DFT results

[DFT (r2SCAN)] ScTaO₄ (No. 88): CBM effective mass = 1.66 m_0
[DFT (PBEsol)] GaAlAs2 (Cm), +1.6% uniaxial strain along [100], other dimensions held: CBM effective mass = 0.06 m_0
[PBE+D3(BJ)] Li₂GeO₃ (No. 36), -0.5% biaxial strain in the (010) plane: CBM effective mass = 0.53 m_0
[DFT (PBEsol)] Ge₃Sn₃N₈ (No. 166): CBM effective mass = 0.13 m_0
[DFT (LDA)] α-MoO₃ (No. 62), +3.6% shear strain between [010] and [100]: CBM effective mass = 0.72 m_0
[AM05] K₂Te (No. 225), +2.25% shear strain between [001] and [110]: CBM effective mass = 0.31 m_0
[RPBE+D3] defect chalcopyrite CdAl₂Te₄ (No. 82), +3% biaxial strain in the (001) plane: CBM effective mass = 0.24 m_0
[mBJ] cubic ZrO2 (Fm-3m), at 7.5 GPa: CBM effective mass = 1.01 m_0